First-principles data

Compound & Space group & System & Functional & Remark & Result \\
\hline
polar orthorhombic (Pca21) Hf0.5Zr0.5O2 with Ce on 6.25% of the cation sites & - & (001) film at +2% biaxial strain, one quasi-random Hf15Zr15Ce2O64 cell, uniform polarization reversal with the polar and spacer layers swapping roles & LDA & the same calculation in r2SCAN+rVV10 missed its lab check; real films switch at far lower fields & intrinsic coercive field for forward switching, from the steepest slope of the energy path 22.3 MV/cm; E$_c$ (intrinsic, max. path slope, backward) 25.3 MV/cm \\
NEt3 adsorbed on α-cristobalite SiO2(101) with 4.9 single silanols per nm² & - & intact molecule, surface coverage 0.61 nm^-2 & HSE06-D3//r²SCAN+rVV10 & the same calculation in r2SCAN+rVV10 missed its lab check & electronic adsorption energy ΔE$_{ads}$, exothermic negative -1.03 eV \\
rutile TiO$_2$ with 2 Ti replaced by Ga and 1 oxygen vacancy in a supercell of 24 formula units & - & lowest arrangement found, stress-free, space group Amm2 & r²SCAN+rVV10 & not checked against measurements & effective CN of Ga atoms 4.9; Δr$_{max}$(Ga) from the ideal site 0.26 angstrom; Δr$_{max}$(O) from the ideal site 0.15 angstrom \\
single tungsten adatom on one pseudomorphic layer of W on Mo(110) & - & - & RPBE & the same calculation in r2SCAN+rVV10 missed its lab check on metal adatoms; the added element's arrangement is assumed & energy change on adsorbing an isolated atom on the surface (negative if bound) -6.450 eV \\
monoclinic hafnium oxide & - & nearest-neighbor Ta$_\text{Hf}$–C$_\text{O}$ pair, charge -2, at a 4-fold site of O, C1 symmetry, local vibrational mode: the only one & RPBE at r²SCAN's lattice & its lab check passed, but had no case like this; may lie within the host's longitudinal optical band & harmonic wavenumber 838 1/cm \\
Si(111) with a monolayer of hydrogen (one H bound to each top Si) & - & reaction Si-H* + MgCp2 → Si-Mg(C5H5)* + CpH (ligand exchange on a hydrogen-ended surface), 1.15 nm² surface cell & HSE06-D3(BJ)//r²SCAN+rVV10 & its k-points omit Γ, so the gap may be too wide & computed initial band gap E$_g$ of the thin slab with its surface states 1.85 eV; ε$_{HOMO}$ of the starting slab relative to the vacuum level -5.27 eV; pre-reaction slab LUMO (vs. vacuum) -3.42 eV; computed transition-state bandgap of the thin slab with surface states included 1.84 eV; computed thin-slab band gap including surface states after the reaction and removal of any gaseous product 1.85 eV; highest occupied level of the slab relative to the vacuum level after the reaction and removal of any gaseous product -4.99 eV \\
gas-phase ion-pair formation e⁻ + Cu(CNMe) → Cu⁺ + CNMe⁻ (as loosely held pieces) + e⁻ & - & CNMe: methyl isocyanide & PBE0-D3(BJ)//ωB97X-D3(BJ) & not checked against measurements & thermochemical threshold at 0 K 9.06 eV \\
zinc blende GaN with Gd on 33.3% of the cation sites & - & stress-free, one quasi-random Ga32Gd16N48 cell & r2SCAN & not checked against measurements & a-axis lattice constant 4.769 angstrom \\
bixbyite indium oxide & Ia$\bar{3}$ & nearest-neighbor N$_\text{O}$–F$_\text{O}$ pair, charge 0, atom: In with 4 O at 2.11 to 2.26 Å, 1 N at 2.12 Å and 1 F at 2.53 Å, 2.1 Å from the defect & r2SCAN & - & net Bader charge on In in the ground state 1.84 e; change in In Bader charge relative to the perfect crystal -0.09 e \\
amorphous phase of In-Ga-Zn-O with 3:1:1 cation stoichiometry & - & Zn atom (bonded to 4 O; 3.44 Å from the defect) at an O vacancy (charge +2; the missing O was bonded to 2 In and 2 Zn; nearest metals In at 2.0 Å, Zn at 2.3 Å, Zn at 2.3 Å, In at 3.0 Å and Zn at 3.4 Å) & HSE06 on r²SCAN geometries & such values missed their lab check; a learned potential made the glass; includes a lasting rearrangement of the glass & ⁶⁷Zn NMR quadrupolar coupling parameter C_Q 16.3 MHz \\
monoclinic gallium oxide & - & Zn$_\text{Ga}$, lowest-energy configuration for each charge state & HSEsol & not checked against measurements & relaxation volume in charge state +1 with the Fermi level at the valence band maximum 5.8 Å³; relaxation volume in charge state +1 with the Fermi level at the conduction band minimum 12.9 Å³ \\
NO adlayer on the Hf/N-terminated HfN(100) surface & - & 1.03 nm² surface supercell & rev-vdW-DF2 & the surface itself rearranges & eΦ at an adsorbate coverage of 5.8 per nm² 6.26 eV; Δq$_{Bader}$ per adsorbate (mean, negative for electron gain) at 5.8 nm⁻² -1.45 e; eΦ at an adsorbate coverage of 6.8 per nm² 6.04 eV; Δq$_{Bader}$ per adsorbate (mean, negative for electron gain) at 6.8 nm⁻² -1.43 e \\
MnP-type PdSi & Pnma & (100) top surface, current in that plane and perpendicular to [010], single crystal with fully diffuse surfaces & r²SCAN + a Boltzmann size-effect model & not checked against measurements; its bulk resistivity comes from a calculation that missed its lab check & resistivity of a 5 nm wide square wire at 295 K 35.8 micro-ohm cm; resistivity of a 10 nm wide square wire at 295 K 26.9 micro-ohm cm; resistivity of a 20 nm wide square wire at 295 K 21.9 micro-ohm cm \\
carbon (C) & Fd$\bar{3}$m & H$_\text{i}$, charge 0, D3d symmetry, local vibrational mode: the only one & r2SCAN & rough, as the stretch pulls hard on its neighbours & harmonic wavenumber 2675 1/cm; harmonic LVM frequency ω after D-for-H substitution at the defect 1912 1/cm \\
MoF$_3$(a) → MoF$_2$(a) + F(a) on the Si-terminated (110) face of Mo$_5$Si$_3$ & - & - & harmonic transition-state theory on r²SCAN+rVV10//rev-vdW-DF2 & the same calculation in rev-vdW-DF2 missed its lab check on barriers & lg(k$_{fwd}$/s⁻¹) at 200 °C 11.1; lg(k$_{fwd}$/s⁻¹) at 300 °C 11.4; lg(k$_{fwd}$/s⁻¹) at 400 °C 11.7; log10(k$_{rev}$/s⁻¹) at 300 °C, per site at unit coverages 7.9 \\
clean Ge(001)-2×1 & - & reaction BH3(g) → BH2* + H* (dissociative adsorption; BH2 goes to the Ge atom and H to the Ga atom) at the two atoms of one dimer (bare Ge and bare Ga), 2.56 nm² cell & transition-state theory on HSE06-D3(BJ)//r²SCAN+rVV10 & r2SCAN+rVV10 missed its lab check on barriers & common logarithm of the rate constant in s⁻¹ for the adsorbed reactant to cross the barrier at 300 °C 7.1; common logarithm of the rate constant in s⁻¹ for the adsorbed reactant to cross the barrier at 400 °C 8.0; common logarithm of the rate constant in s⁻¹ for the adsorbed reactant to cross the barrier at 500 °C 8.7 \\
the gas-phase dissociation SbClBr → SbCl + Br & - & - & ωB97M-V//ωB97X-D3(BJ) & not checked against measurements & ΔE$_{diss}$(0 K) 2.61 eV \\
clean (100) surface of TiN & - & N atom (in N2; bonded to N, and to Ti of the surface) of reacted N2O (split into N2 (on Ti) and O (on Ti)), 0.86 nm⁻² coverage & r²SCAN ΔSCF on r²SCAN+rVV10 geometries & its lab check passed, but had no case like this; other products may be lower & binding energy of the N 1s photoemission line (zero at the Fermi level, calibrated using one measured line) 400.40 eV; binding energy offset of the nitrogen 1s photoemission peak from the substrate's own peak 3.18 eV; N 1s XPS shift due to initial-state effects, measured from the substrate's own peak 3.08 eV; ΔBE_final(N 1s) vs. substrate peak 0.10 eV \\
free-standing monolayer 1T-SnSe2 & - & - & r²SCAN+rVV10+SOC & such values missed their lab check & E$_{VBM}$ vs. vacuum -6.29 eV \\
interstitial H near the Si(001)/Si$_3$N$_4$ interface & - & 0.2 Å into Si from interface 2, 1 N bond(s) at q = +1, 1 Si bond(s) at q = -1 & HSE06 & one site in one model; one charge is only metastable; includes a wider rearrangement of the stack; its depth differs with its charge; this method missed its lab check; includes rebonding & ΔQ between the relaxed geometries of charge states +1 and 0 10.1 amu^½ Å \\
gas-phase reaction Zr(OMe)4(thf) → Zr(OMe)4 + THF & - & thf: tetrahydrofuran & PBE0-D3(BJ) & not checked against measurements & enthalpy of bond dissociation at 298 K 43.7 kJ mol⁻¹; entropy of reaction at 298 K and 1 bar 160 J/(mol K) \\
rock-salt MgO & - & (111) film at +2% biaxial strain, space group R-3m, pseudocubic axes a ≤ b ≤ c, single domain at 0 K and fixed strain & LDA & not checked against measurements; r2SCAN+rVV10 misses the rise in permittivity seen in real (Be,Mg)O films & secant permittivity along the film normal between ±1 MV/cm 10.4; through-thickness polarization induced by a 1 MV/cm field 0.83 μC/cm²; stored energy density at an out-of-plane field of 1 MV/cm 0.42 J/cm³ \\
the gas-phase dissociative ionization e⁻ + CF3CH2CHF2 → CF3CH2 + CHF2⁺ + 2 e⁻ & - & parent molecule: 1,1,1,3,3-pentafluoropropane & PBE0-D3(BJ)//ωB97X-D3(BJ) & - & thermochemical threshold at 0 K 12.66 eV \\
zinc oxide (ZnO) & - & Se$_\text{O}$, neutral, defect concentration 1 × 10²⁰ cm⁻³ & r²SCAN + T-matrix and Boltzmann transport & this method missed its lab check & average defect scattering rate of 1.5 THz phonons from mass contrast alone 0.99 ns⁻¹; average defect scattering rate of 2 THz phonons from mass contrast alone 4.0 ns⁻¹; average defect scattering rate of 3 THz phonons from mass contrast alone 16 ns⁻¹; average defect scattering rate of 4 THz phonons from mass contrast alone 9.6 ns⁻¹ \\
4H-silicon carbide & - & Si$_\text{i}$, net magnetization 1 μB (q = +1), 0 μB (q = 0) & DD-r²SCAN & a lower state was found; one charge is never the lowest (negative U) & mass-weighted atomic displacement between the relaxed +1 and 0 charge states 0.89 amu^½ Å; largest atomic displacement between the +1 and 0 charge states 0.07 angstrom \\
layered Ruddlesden-Popper perovskite Ba$_3$Zr$_2$O$_7$ & - & (001) film at -2% biaxial strain, space group Ccce & r²SCAN+rVV10 & not checked against measurements & strain energy relative to the unstrained cell 142.4 meV per formula unit; mean in-plane stress (positive for tension) -5.5 GPa \\
clean tungsten (110) surface & - & reaction [C5H7O2]* + MoOCl4 → Cl* + [C5H7O2]MoOCl3* at a full inhibitor layer of acetylacetone (enol) (bound by Hacac → C5H7O2* + ½ H2; 2.7 per nm²), at a gas pressure of 10 Pa, in a 1.48 nm² simulation cell & transition-state theory on r²SCAN+rVV10 & not checked against measurements; each molecule is taken to wait as the bound ion; from a constrained structure, not a true saddle; other bonds change too; the adsorbed precursor is ionized, so this holds only at about one per cell; the top may be a constrained point on the way into the layer; with estimated vibrations & activation energy for reaction out of the adsorbed state from the Arrhenius equation at 400 °C 0.61 eV; log₁₀ of the Arrhenius prefactor for the surface reaction starting from the adsorbed state, in s⁻¹, at 400 °C 11.8; log10 of the forward rate constant from the adsorbed state (s⁻¹) at 400 °C 7.3; log10 of forward reaction events per site per second at 400 °C, disregarding the reverse reaction 4.1 \\
H–Ge(100)(2×1) with one Ge–H bond per dimer atom & - & band of the N-C stretch of CH2 bonded to C and N (mixed with the N-C stretch of CH3 bonded to N; skeletal bend at Hf bonded to Ge and three N; one mode per cell) at the reacting site after the step Ge-H* + Hf(NEtMe)4 → Ge-Hf(NEtMe)3* + HNEtMe, 1.3 nm² supercell & PBEsol & the product may have lower forms & mean bond distance of the stretching bonds 1.450 angstrom \\
reaction HI* → H* + I* on Ni/Si-terminated NiSi(010) (axes b < a < c) & - & - & harmonic transition-state theory on RPBE//rev-vdW-DF2 & no saddle was found on the path & lg(k$_{fwd}$/s⁻¹) at 200 °C 13.0; lg(k$_{fwd}$/s⁻¹) at 300 °C 13.1; lg(k$_{fwd}$/s⁻¹) at 400 °C 13.1; log10(k$_{rev}$/s⁻¹) at 300 °C, per site at unit coverages 0.9; log10 of the reaction probability per gas-surface collision at 300 °C -2.7 \\
Si dangling bond with two C back-bonds and one N back-bond near the nitridated SiO$_2$/4H-SiC(11$\bar{2}$0) interface & - & 0.6 Å into the 4H-SiC from interface 1, total charge 0, reaction: Si-H + HCl → Si-Cl + H2 & RPBE & one path at one site in one model; not checked against measurements & energy of the initial state with respect to a lone neutral passivated site and a free HCl molecule 2.36 eV; energy of the transition state with respect to a lone neutral passivated site and a free HCl molecule 2.89 eV; final-state energy relative to the isolated neutral passivated site and gas-phase HCl 1.3 eV; reaction energy ΔE$_r$ with non-interacting reactants and non-interacting products 0.00 eV \\
freestanding (100)-oriented tetragonal Hf$_{0.5}$Zr$_{0.5}$O$_2$ (P42/nmc) thin film with a thickness of 5 cation layers & - & hkl relative to a 3.6 Å × 3.6 Å × 5.2 Å cell, alternating Hf and Zr cation planes, unpassivated & r²SCAN+rVV10 & the same calculation in HSE06 missed its lab check; the k-mesh can miss a band edge & ionization energy from the bulk VBM averaged over both surfaces 6.21 eV \\
N,N'-dimethylacetamidinate on Al$_3$Sc(111) with mixed Al–Sc termination & - & 2.03 nm² cell, Me-amd: N,N'-dimethylacetamidinate & rev-vdW-DF2 & not checked against measurements & Ē_f per adsorbate (θ = 3.4 nm⁻², zero of energy: CH$_4$(g), NH$_3$(g), H$_2$(g)) 3.14 eV; Ē_f per adsorbate (θ = 3.9 nm⁻², zero of energy: CH$_4$(g), NH$_3$(g), H$_2$(g)) 3.48 eV \\